{"formula": "ThSi2-type BaGe2", "xc": "r²SCAN", "Fermi velocity (RMS average) [10⁵ m/s]": 4.60, "Drude plasma frequency for E ∥ a [eV]": 2.94, "ωp (E ∥ b) [eV]": 2.94, "c-axis plasma frequency [eV]": 2.28}
{"formula": "zircon-type VTmO4", "xc": "r²SCAN", "shear modulus [GPa]": 59, "Young's modulus E [GPa]": 156}
{"formula": "SnTe", "sg": "Pnma, No. 62", "case": "gap: HSE06, wavelength: 589, thickness: 500", "xc": "r²SCAN+rVV10 with independent particles and HSE06's gap, at long wavelengths", "static refractive index in the independent-particle approximation": 4.424, "IPA birefringence Δn(0) in the static limit": 0.562, "measured": "SnTe (Fm-3m): refractive index 6.5"}
{"formula": "Cr7P6O24", "sg": "P-1, No. 2", "xc": "r²SCAN+U", "largest local moment [μ_B]": 3.13, "magnetization [T]": 0.00, "ferromagnetic stabilization energy relative to the lowest competing magnetic order [meV per magnetic atom]": -18}
{"formula": "InBi2Se4", "sg": "R-3m, No. 166", "xc": "r²SCAN+rVV10, with independent particles", "thin-film extinction coefficient (k) at λ = 193 nm": 1.48, "film n at 193 nm": 0.93}
{"formula": "δ′-NbN", "sg": "P63/mmc, No. 194", "xc": "r²SCAN", "300 K resistivity of 8-nm-wide square nanowires from r2SCAN, corrected for spin-orbit interaction where applicable [uOhm cm]": 31.4, "τ_Drude (300 K, r2SCAN, SOC-corrected where applicable) [fs]": 28.5, "ρph(77 K) from Ziman's formula (r2SCAN, with any SOC correction) [uOhm cm]": 1.26, "r²SCAN intraband plasma frequency with spin-orbit coupling correction, if any [eV]": 3.10, "d ln ρe-ph/dT at room temperature (r2SCAN, SOC-corrected where applicable) [% per K]": 0.457, "electrical resistivity anisotropy ratio (max/min)": 1.27}
{"formula": "MoSc3N4", "sg": "I-43m, No. 217", "xc": "r²SCAN", "ΔHf [eV/atom]": -1.8}
{"formula": "AlTiHf", "sg": "P-3m1, No. 164", "xc": "r²SCAN", "compression modulus [GPa]": 113}
{"formula": "Zr4Cu2In5", "sg": "P2/m", "xc": "r²SCAN", "ΔHf [eV/atom]": -0.3}
{"formula": "TiBi2O5", "sg": "Cmc21, No. 36", "xc": "r²SCAN", "ε∞ (r2SCAN)": 5.09}
{"formula": "ScCuSrTe3(130) slab", "sg": "Cmcm, No. 63", "xc": "r²SCAN", "E_surf [J/m^2]": 0.4}
{"formula": "TaHoC2", "sg": "R-3m, No. 166", "xc": "r²SCAN", "average volume per atom [Å³/atom]": 13}